Computed values

WF6 adsorbed on bare Ge(111), with adatoms and rest atoms (2×2), coverage 0.60 per nm², intact | r2SCAN+rVV10 | shortest bond from adsorbate W to surface Ge 2.75 Å | largest change in W-F bond length on adsorption 0.058 Å